Simulation summary

At the r2SCAN level, the (101) surface of CaAlCrO4 in Pnma shows a surface energy of 1.9 J/m2. At the r2SCAN level, a (10$\bar{1}$7)-oriented TlInO$_{2}$ surface in R$\bar{3}$m shows a surface energy of 0.3 J/m2. According to PBEsol, a (1 0 3)-oriented SrPd$_{2}$Bi$_{2}$ surface in I4/mmm has a surface energy of 0.4 J/m2. At the r2SCAN level, a (10$\bar{1}$4)-oriented Au$_{4}$Hf$_{3}$O$_{8}$ surface in R$\bar{3}$m (remark: may be polar) shows a surface energy of 1.1 J/m2. According to r2SCAN, the (110) surface of Zn4O(SeO4)3 in F-43c (remark: perhaps lowered by a distortion) has a surface energy of 0.4 J/m2. According to r2SCAN, a (1 1 2)-oriented TiMnCo surface in Cmcm has a surface energy of 2.5 J/m2. At the r2SCAN+rVV10 level, the (120) surface of CdBeS2 in Pna21 shows a surface energy of 0.6 J/m2. At the r2SCAN level, the (01-18) surface of TiWN2 in R3m shows a surface energy of 2.2 J/m2. At the r2SCAN level, a (1 2 1)-oriented In$_{3}$BO$_{6}$ surface in Pnma shows a surface energy of 1.3 J/m2. At the r2SCAN level, the (221) surface of AgWO3 in Pm-3m shows a surface energy of 1.2 J/m2. At the r2SCAN level, a (1 1 0)-oriented AgRh$_{2}$F$_{7}$ surface in Imma (remark: may be polar) shows a surface energy of 0.7 J/m2. According to r2SCAN+rVV10, the (01-15) surface of CdAlSbSe in R3m (remark: may be polar) has a surface energy of 0.8 J/m2. According to r2SCAN, a (10$\bar{1}$3)-oriented YZrRe$_{3}$Ir surface in P6$_{3}$mc has a surface energy of 2.6 J/m2. At the r2SCAN level, a (3 3 1)-oriented Cu$_{4}$In$_{4}$PTe$_{7}$ surface in F$\bar{4}$3m shows a surface energy of 0.4 J/m2. At the r2SCAN level, a (1 1 1)-oriented Mn$_{3}$Al surface in I4/mmm shows a surface energy of 1.9 J/m2. According to r2SCAN, the (023) surface of MgAl6GeP8 in Pm (remark: may be polar) has a surface energy of 0.9 J/m2. According to r2SCAN, the (101) surface of PdCd in P4/mmm has a surface energy of 1.1 J/m2. At the r2SCAN level, a (1 0 3)-oriented ZrCu$_{2}$Si$_{2}$ surface in I4/mmm shows a surface energy of 1.4 J/m2. At the r2SCAN level, a (1 3 0)-oriented Ba$_{3}$Sr$_{9}$Bi$_{4}$Br$_{12}$ surface in Pmmm shows a surface energy of 0.4 J/m2. According to r2SCAN, a (0001)-oriented Pt$_{5}$Si$_{4}$ surface in P$\bar{3}$m1 has a surface energy of 0.5 J/m2. According to r2SCAN, a (01$\bar{1}$1)-oriented PdAu$_{2}$ surface in P$\bar{3}$m1 has a surface energy of 1.1 J/m2. According to r2SCAN+rVV10, a (1 1 2)-oriented Mg$_{2}$TeSe surface in I$\bar{4}$2d has a surface energy of 0.6 J/m2. According to r2SCAN+rVV10, the (001) surface of Cs2WO4 in C2 has a surface energy of 0.4 J/m2. According to r2SCAN, a (1 1 $\bar{2}$)-oriented Ni$_{8}$GeSi$_{7}$ surface in P$\bar{1}$ (spin-restricted) has a surface energy of 1.8 J/m2. At the r2SCAN level, a (4 1 1)-oriented Pt$_{8}$Al surface in I4/mmm shows a surface energy of 1.9 J/m2. According to r2SCAN, a (10$\bar{1}$0)-oriented Ti$_{10}$Ge$_{3}$Si$_{3}$ surface in P$\bar{6}$2m has a surface energy of 2.1 J/m2. At the r2SCAN level, a (10-17) slab of La3TbAu2As4 (lanthanum terbium gold arsenide) in R-3m shows a surface energy of 0.8 J/m2. According to r2SCAN, a (1 1 $\bar{1}$)-oriented Pd$_{3}$B surface in P2$_{1}$/c has a surface energy of 1.5 J/m2. According to r2SCAN, a (3 1 0)-oriented NaWO$_{3}$ surface in Im$\bar{3}$ has a surface energy of 1.2 J/m2. According to r2SCAN, a (0 0 1)-oriented MgHf$_{23}$C$_{12}$N$_{12}$ surface in Pm has a surface energy of 1.7 J/m2. According to r2SCAN, a (103)-oriented ThCr2Si2-type SmCo2Si2 surface (without spin polarization) has a surface energy of 1.8 J/m2. At the r2SCAN level, a (1 1 0)-oriented BeGaAlO$_{4}$ surface in Imma shows a surface energy of 1.4 J/m2.